compound  symmetry  method  result
Zr3SiO8  I-42m  hybrid DFT (HSE06)  electronic contribution to the dielectric constant 4.35; lowest zone-center optical phonon frequency 128 cm^-1; highest Γ-point phonon frequency including LO–TO splitting 938 cm^-1
pyrochlore La2Hf2O7  -  DFT-LDA  electronic contribution to the dielectric constant 4.72; lowest zone-center optical phonon frequency 61 cm^-1; highest Γ-point phonon frequency including LO–TO splitting 764 cm^-1
tetragonal Cs3YF6  I4/mmm  r2SCAN0  electronic contribution to the dielectric constant 1.99; lowest zone-center optical phonon frequency -112 cm^-1; highest Γ-point phonon frequency including LO–TO splitting 492 cm^-1
monoclinic Y2W2O7  C2/m  HSE06, on the structure from r2SCAN+U  electronic contribution to the dielectric constant 6.17